Compound  Space group  Functional  Result
O3 S1 Te2  P21  r²SCAN+rVV10  formation energy per atom -0.86 eV atom⁻¹
B6C12N7  R-3c  r²SCAN+rVV10  magnetization M 0.00 μ_B/atom
O6 Tl2 W1  P2/c  r²SCAN  formation energy per atom -1.47 eV atom⁻¹
V4Mo7ReN16  Pmm2  GGA-PBEsol  atomic volume 9.9 Å³ per atom
Mg3 P1 Sb1  R3c  r²SCAN+rVV10  formation energy per atom -0.60 eV atom⁻¹
Ir2 Te6 W1  P-1  r²SCAN+rVV10  formation energy per atom -0.20 eV atom⁻¹
Mg4 O5 Sr1  P21/m  r²SCAN  atomic volume 11.6 Å³ per atom
ZnIn2SnO6  Ibca  r²SCAN+rVV10  theoretical band gap Eg 1.49 eV